Compound & System & Theory & Remark & Core-level C 1s binding energy (from the vacuum level of the adsorbate-free surface, calibrated to one measured line) [eV] \\
\hline
amorphous SiO$_{2}$ bearing 4.1 silicon-bound CH$_{3}$ groups per square nanometer & surface C atom (bonded to 4 H; 2.3 Å below the adsorbate-free surface's top heavy atom) beside reacted atomic H (turned into CH4 (with CH3 from the slab, with no bond to the surface)), coverage 0.69 per nm² & HSE06 ΔSCF on r²SCAN+rVV10 geometries & its lab check passed, but had no case like this; one small patch, and a learned potential made the glass; other products may be lower & 289.03 \\